Computed values

ZnAl2GeN4 (I-42m) / an optimally tuned hybrid (PBE-based, with a spin-orbit correction) / calculated direct–fundamental bandgap difference (optimally tuned hybrid functional) 0.00 eV
CsSc2Cl7 (P21/m) / r2SCAN+rVV10 / mass per unit volume 2.83 g cm⁻³ / E$_{compound}$ − E$_{competing}$ phases 19 meV per atom / crystal binding energy relative to isolated atoms 4.35 eV/atom
tetragonal MgAl (P4/mmm, #123) / r2SCAN / bulk modulus K 61 GPa
triclinic Rb$_2$BaCl$_6$ (P$\bar{1}$, #2) / HSE06 / calculated direct gap E$_g$^dir 3.90 eV
monoclinic Na$_2$CeO$_3$ (C2/c, #15) / HSE06 / calculated direct gap E$_g$^dir 4.36 eV / calculated E$_g$^SOC 4.27 eV
monoclinic Sb$_3$AsTe$_6$ (P2$_1$/m, #11) / r2SCAN+rVV10 / volume 33.6 Å3/atom
antifluorite Li2Te (Fm-3m) / r2SCAN+rVV10 / shear elastic modulus 20 GPa / Young's modulus 49 GPa
Ca2Mn2C3 (C2/m) / r2SCAN / magnetization M 0.00 Bohr magnetons per atom
triclinic BaP$_8$ (P$\bar{1}$, #2) / r2SCAN / shear elastic modulus 29 GPa / Young's modulus 70 GPa
hexagonal NbFe$_6$Ge$_6$ (P6/mmm, #191), (10$\bar{1}$1) facet / r2SCAN / workfunction 4.59 eV
tetragonal ZrMoN$_2$ (P4/mmm, #123) / r2SCAN / maximum local magnetic moment 1.07 Bohr magnetons / volume magnetization μ$_{0M}$ 0.00 T / abs((N_↑ − N_↓)/(N_↑ + N_↓)) at E$_F$ 0.00 % / energy advantage of parallel spin alignment over the best alternative arrangement -101 meV per magnetic atom
Cu12SnVAs2S16 (I-42m) / r2SCAN / calculated E$_{gap}$ 0.00 eV
triclinic InSe$_3$ (P1, #1) / HSE06, with r2SCAN's spin-orbit correction / calculated band gap E$_g$ in the photovoltaic cell 1.39 eV
tetragonal Li$_2$CaSiS$_4$ (I$\bar{4}$2m, #121) / r2SCAN / bulk modulus K 48 GPa
rhombohedral Ba$_2$SrTeO$_6$ (R$\bar{3}$, #148), compare: elements / BEEF-vdW / E$_f$ (BEEF-vdW) -2.379 eV/atom / Bayesian error estimate for the energy of formation (BEEF-vdW) 0.244 eV/atom
NaTi2O4 (Pnma) / r2SCAN / shear elastic modulus 88 GPa / Young's modulus 222 GPa
monoclinic Mn$_3$Ga$_2$Al$_2$ (C2/m, #12), (20$\bar{3}$) facet / r2SCAN / specific surface energy 1.37 J m⁻²
cubic GeTe (Fm$\bar{3}$m, #225), (311) facet / r2SCAN+rVV10 / specific surface energy 0.42 J m⁻²
orthorhombic Pd$_3$S (Cmcm, #63) / r2SCAN / magnetization M 0.00 Bohr magnetons per atom
monoclinic C$_6$H$_2$N$_2$TeBr$_2$ (P2$_1$/c, #14) / HSE06 / calculated E$_{gap}$ 2.35 eV
Ni2GeP (Pbcm) / r2SCAN / formation enthalpy -0.36 eV/atom
tetragonal HfTaN (P4/nmm, #129) / r2SCAN / bulk modulus K 236 GPa
tetragonal Mg$_4$Rh$_3$Au (I4/mmm, #139), (116) facet / r2SCAN / specific surface energy 1.64 J m⁻²
SeOF2 (Pca21) / HSE06 / calculated direct gap E$_g$^dir 5.50 eV